crystal; space group; functional; result
Hf6CrGa2; P-62m; r2SCAN meta-GGA; "field gradient Vzz (Cr) 5.44 ×10²¹ V/m²; field gradient's asymmetry (Cr) 0.04; quadrupole coupling size (Cr) 19.7 MHz; highest NQR line (Cr) 9.86 MHz; field gradient Vzz (Ga) 9.16 ×10²¹ V/m²; field gradient's asymmetry (Ga) 0.03"
Ag3KS4Zr; P-43m; r²SCAN+rVV10; "field gradient Vzz (K) 0.00 ×10²¹ V/m²; field gradient Vzz (Ag) -3.61 ×10²¹ V/m²; field gradient's asymmetry (Ag) 0.00; field gradient Vzz (Zr) 0.00 ×10²¹ V/m²; field gradient Vzz (S) -5.96 ×10²¹ V/m²; field gradient's asymmetry (S) 0.00"
zirconium titanate; C2/m; r2SCAN meta-GGA; "field gradient Vzz (Zr) 2.31 ×10²¹ V/m²; field gradient's asymmetry (Zr) 0.38; quadrupole coupling size (Zr) 9.83 MHz; highest NQR line (Zr) 2.87 MHz; field gradient Vzz (Ti) -1.82 ×10²¹ V/m²; field gradient's asymmetry (Ti) 0.56"
AuRhS2; P2/c; r2SCAN meta-GGA; "field gradient Vzz (Rh) 5.26 ×10²¹ V/m²; field gradient's asymmetry (Rh) 0.40; field gradient Vzz (S) -3.32 ×10²¹ V/m²; field gradient's asymmetry (S) 0.98; quadrupole coupling size (S) 5.58 MHz; highest NQR line (S) 3.20 MHz"
Zr4CoSi; P4/mcc; r2SCAN meta-GGA; "field gradient Vzz (Zr) 6.28 ×10²¹ V/m²; field gradient's asymmetry (Zr) 0.70; quadrupole coupling size (Zr) 26.7 MHz; highest NQR line (Zr) 7.43 MHz; field gradient Vzz (Co) -3.50 ×10²¹ V/m²; field gradient's asymmetry (Co) 0.00"
KRbS4U; Cmcm; r²SCAN+rVV10; "field gradient Vzz (Rb) -0.96 ×10²¹ V/m²; field gradient's asymmetry (Rb) 0.15; quadrupole coupling size (Rb) 3.11 MHz; highest NQR line (Rb) 1.56 MHz; field gradient Vzz (K) -0.39 ×10²¹ V/m²; field gradient's asymmetry (K) 0.12"
KPSSe2; Immm; r²SCAN+rVV10; "field gradient Vzz (K) 0.71 ×10²¹ V/m²; field gradient's asymmetry (K) 0.04; quadrupole coupling size (K) 1.04 MHz; highest NQR line (K) 0.520 MHz; field gradient Vzz (P) -4.34 ×10²¹ V/m²; field gradient's asymmetry (P) 0.52"
Al3Ni2Th; P6/mmm; r2SCAN meta-GGA; "field gradient Vzz (Th) 17.1 ×10²¹ V/m²; field gradient's asymmetry (Th) 0.00; quadrupole coupling size (Th) 1288 MHz; highest NQR line (Th) 386 MHz; field gradient Vzz (Ni) -0.61 ×10²¹ V/m²; field gradient's asymmetry (Ni) 0.00"
K3Ce3PuSe8; R-3m; r²SCAN+rVV10; "field gradient Vzz (K) -1.10 ×10²¹ V/m²; field gradient's asymmetry (K) 0.31; quadrupole coupling size (K) 1.60 MHz; highest NQR line (K) 0.815 MHz"
CaGeSr; P-62m; r2SCAN meta-GGA; "field gradient Vzz (Sr) 6.81 ×10²¹ V/m²; field gradient's asymmetry (Sr) 0.13; quadrupole coupling size (Sr) 50.2 MHz; highest NQR line (Sr) 8.36 MHz; field gradient Vzz (Ca) 1.42 ×10²¹ V/m²; field gradient's asymmetry (Ca) 0.28"
Ba2RhZnN; P21/m; r²SCAN+rVV10; "field gradient Vzz (N) -0.76 ×10²¹ V/m²; field gradient's asymmetry (N) 0.53; quadrupole coupling size (N) 0.378 MHz; highest NQR line (N) 0.333 MHz"
GaZn2Zr2; P4/mbm; r2SCAN meta-GGA; "field gradient Vzz (Zr) -10.3 ×10²¹ V/m²; field gradient's asymmetry (Zr) 0.37; quadrupole coupling size (Zr) 43.8 MHz; highest NQR line (Zr) 12.8 MHz; field gradient Vzz (Zn) -5.39 ×10²¹ V/m²; field gradient's asymmetry (Zn) 0.73"